Crystal & Case & Method & Remark & Ti 2p3/2 binding energy (referenced to the Fermi level, calibrated to one measured line) [eV] \\
\hline
pristine TiN (100) facet & surface Ti atom (bonded to H and 5 N; 0.1 Å above the adsorbate-free surface's top heavy atom) beside reacted HCl (split into Cl (on Ti) and H (on Ti)), θ = 0.86 nm⁻² & PBEsol ΔSCF on r2SCAN+rVV10 geometries & its lab check passed, but had no case like this; its calibration, in a metal, may not carry over; other products may be lower & 454.89 \\
bare, unpassivated (001) surface of the C54 polymorph of TiSi2 & surface Ti atom (bonded to 7 Si, and to C of the adsorbate; 0.1 Å above the adsorbate-free surface's top heavy atom) beside intact adsorbed AlMe3, θ = 0.64 nm⁻² & RPBE ΔSCF on r2SCAN+rVV10 geometries & its lab check passed, but had no case like this; the thin slab distorts; the surface is metastable, as it has a lower form; its calibration, in a metal, may not carry over; a bond of the surface opens & 454.06 \\